Simulation summary

Task: estimate the r2SCAN+rVV10 result for Bi1 In1 Sn2 (I4/mmm, tetragonal).
Answer: principal EFG component V$_{zz}$ at the In site 1.58 ×10²¹ V/m², In quadrupolar asymmetry parameter η$_{Q}$ 0.05, magnitude of e²qQ/h at the In site 29.4 MHz, highest NQR transition frequency for In 4.90 MHz, principal EFG component V$_{zz}$ at the Sn site 5.93 ×10²¹ V/m² and Sn quadrupolar asymmetry parameter η$_{Q}$ 0.54

Q: What does r2SCAN+rVV10 give for As1 Ca2 (I4/mmm, tetragonal)?
A: The principal EFG component V$_{zz}$ at the As site is -3.59 ×10²¹ V/m², the As quadrupolar asymmetry parameter η$_{Q}$ is 0.00, the magnitude of e²qQ/h at the As site is 27.0 MHz and the highest NQR transition frequency for As is 13.5 MHz.

Task: estimate the r2SCAN+U result for Sr2TaWO6 (Fm-3m).
Answer: principal EFG component V$_{zz}$ at the Sr site -0.022 ×10²¹ V/m², Sr quadrupolar asymmetry parameter η$_{Q}$ 0.00, magnitude of e²qQ/h at the Sr site 0.159 MHz, highest NQR transition frequency for Sr 0.027 MHz, principal EFG component V$_{zz}$ at the W site -0.41 ×10²¹ V/m² and W quadrupolar asymmetry parameter η$_{Q}$ 0.00

Task: estimate the r2SCAN+U result for Co1 Fr1 O4 P1 (Pna2$_{1}$, orthorhombic).
Answer: principal EFG component V$_{zz}$ at the Fr site 19.6 ×10²¹ V/m², Fr quadrupolar asymmetry parameter η$_{Q}$ 0.81, principal EFG component V$_{zz}$ at the Co site -0.77 ×10²¹ V/m², Co quadrupolar asymmetry parameter η$_{Q}$ 0.77, magnitude of e²qQ/h at the Co site 7.84 MHz and highest NQR transition frequency for Co 1.57 MHz

Q: What does r2SCAN meta-GGA give for Ca1 Nb1 Ru1 (P4/nmm, tetragonal)?
A: The principal EFG component V$_{zz}$ at the Ca site is -0.35 ×10²¹ V/m², the Ca quadrupolar asymmetry parameter η$_{Q}$ is 0.00, the magnitude of e²qQ/h at the Ca site is 0.344 MHz, the highest NQR transition frequency for Ca is 0.074 MHz, the principal EFG component V$_{zz}$ at the Nb site is 7.47 ×10²¹ V/m² and the Nb quadrupolar asymmetry parameter η$_{Q}$ is 0.00.

Task: estimate the r2SCAN meta-GGA result for Sc4CSb2N (P-3m1).
Answer: principal EFG component V$_{zz}$ at the C site 0.51 ×10²¹ V/m², C quadrupolar asymmetry parameter η$_{Q}$ 0.00, principal EFG component V$_{zz}$ at the Sb site -31.0 ×10²¹ V/m², Sb quadrupolar asymmetry parameter η$_{Q}$ 0.00, magnitude of e²qQ/h at the Sb site 407 MHz and highest NQR transition frequency for Sb 122 MHz

Task: estimate the r2SCAN+rVV10 result for Ca1 Pu2 Te4 (I$\bar{4}$2d, tetragonal).
Answer: principal EFG component V$_{zz}$ at the Ca site 1.58 ×10²¹ V/m², Ca quadrupolar asymmetry parameter η$_{Q}$ 0.00, magnitude of e²qQ/h at the Ca site 1.56 MHz, highest NQR transition frequency for Ca 0.333 MHz, principal EFG component V$_{zz}$ at the Te site -2.92 ×10²¹ V/m² and Te quadrupolar asymmetry parameter η$_{Q}$ 0.67

Task: estimate the r2SCAN+rVV10 result for C2H6AlCl3Te (Pbcm).
Answer: principal EFG component V$_{zz}$ at the Te site -52.5 ×10²¹ V/m² and Te quadrupolar asymmetry parameter η$_{Q}$ 0.59

Q: What does r2SCAN meta-GGA give for Y2ZrRh2 (Immm)?
A: The principal EFG component V$_{zz}$ at the Y site is 3.23 ×10²¹ V/m², the Y quadrupolar asymmetry parameter η$_{Q}$ is 0.15, the principal EFG component V$_{zz}$ at the Zr site is 9.35 ×10²¹ V/m², the Zr quadrupolar asymmetry parameter η$_{Q}$ is 0.91, the magnitude of e²qQ/h at the Zr site is 39.8 MHz and the highest NQR transition frequency for Zr is 10.7 MHz.

Task: estimate the r2SCAN+rVV10 result for Ag1 Ba2 Bi4 Pt3 (P$\bar{4}$m2, tetragonal).
Answer: principal EFG component V$_{zz}$ at the Ba site -2.05 ×10²¹ V/m², Ba quadrupolar asymmetry parameter η$_{Q}$ 0.49, magnitude of e²qQ/h at the Ba site 11.7 MHz, highest NQR transition frequency for Ba 6.09 MHz, principal EFG component V$_{zz}$ at the Ag site -1.01 ×10²¹ V/m² and Ag quadrupolar asymmetry parameter η$_{Q}$ 0.00

Q: What does r2SCAN meta-GGA give for Au1 In1 Sm1 (P$\bar{6}$2m, hexagonal)?
A: The principal EFG component V$_{zz}$ at the In site is -5.66 ×10²¹ V/m², the In quadrupolar asymmetry parameter η$_{Q}$ is 0.36, the magnitude of e²qQ/h at the In site is 106 MHz and the highest NQR transition frequency for In is 17.4 MHz.

Task: estimate the r2SCAN meta-GGA result for Ga3 La2 Zn6 (P$\bar{6}$2m, hexagonal).
Answer: principal EFG component V$_{zz}$ at the La site -2.38 ×10²¹ V/m², La quadrupolar asymmetry parameter η$_{Q}$ 0.00, magnitude of e²qQ/h at the La site 11.9 MHz, highest NQR transition frequency for La 2.54 MHz, principal EFG component V$_{zz}$ at the Ga site -2.15 ×10²¹ V/m² and Ga quadrupolar asymmetry parameter η$_{Q}$ 0.64